Within HSE06, ZnHg2 [P-3m1] is found to have an average volume per atom of 22 A^3/atom.

CaN2Cl2 [C2/m] was studied in vdW-DF-cx (remark: doubtful), where its m_h* (harmonic average over directions) equals 4.342 m_e.

Within r²SCAN, AgYCaSrSe4 [P2/m] (-1.6% biaxial strain in the (001) plane) is found to have an average volume per atom of 26 A^3/atom.

Within PET-OMAD-S (machine-learned potential), Pd3B2 [R-3c] is found to have a lowest ω_opt(Γ) (< 0 if imaginary) of 82.55 cm^-1.

Within HSE06, Cs2SeI4 [I4/mmm] is found to have an average volume per atom of 54 A^3/atom.

Within MACE-MPA-0 (machine-learned potential), In3CuN2S2 [P-4m2] (remark: without LO-TO splitting) is found to have a highest Γ-point phonon frequency of 473 cm^-1.

Within optB88-vdW, Ba2NCl [R-3m] (remark: doubtful: it includes the strain energy of another functional's geometry) is found to have an E_form of -1.6 eV/atom.

AuRhZr2 [P4/mmm] was studied in MS-PBEl, where its E_form equals -0.6 eV/atom.

Within r²SCAN, zirconium dioxide [P42/nmc] (-1% biaxial strain in the (100) plane) is found to have an energy difference ΔE with respect to the unstrained lattice of 2.392 meV/atom and an average in-plane stress (tensile positive) of -3.110 GPa.

Within PET-MAD-S 1.6 (machine-learned potential), hexagonal chromium disilicide (-1% biaxial strain in the (0001) plane) is found to have a lowest ω_opt(Γ) (< 0 if imaginary) of 210.3 cm^-1.

TiRb2Br2Cl4 [I4/mmm] was studied in LDA, where its one-third of the trace of the high-frequency dielectric tensor equals 3.698, its directionally averaged long-wavelength refractive index equals 1.923 and its birefringence n_∥ − n_⊥ relative to the optic axis equals 0.092.

SnHf2As3 [P-4m2] (on the lattice of Hf2GeAs3) was studied in GGA-PBEsol, where its phonon contribution to the basal-plane electrical resistivity at 300 K equals 16.75 micro-ohm cm, its phonon-limited resistivity along the c axis at 300 K equals 94.51 micro-ohm cm, its electron-phonon coupling parameter equals 0.365 and its electron mean free path at 300 K equals 9.855 nm.